Simulation summary

| Crystal | Symmetry | Case | Functional | Result |
|---|---|---|---|---|
| Sn₄S₅ | I4/m | - | DFT (r2SCAN) | lattice constant a 8.884 Å; lattice constant c 5.587 Å; density 4.784 g/cm³; mean distance to the nearest neighbour 2.686 Å; mean distance from S to its 4 nearest neighbours 2.773 Å |
| Li2SrSiO4 | I-42m | - | DFT (r2SCAN) | lattice constant a 5.170 Å; lattice constant c 6.666 Å |
| CoCu2Al4 | R-3m | - | DFT (r2SCAN) | lattice constant a 2.750 Å; lattice constant c 42.77 Å |
| Ga4SnSb2Te | I-42m | Bi substituting for Te, 1 in 4 | DFT (r2SCAN) | lattice constant a 6.149 Å; lattice constant c 12.45 Å; mean distance from the doped site to its 4 nearest neighbours 2.739 Å; change in volume per atom 0.112 % |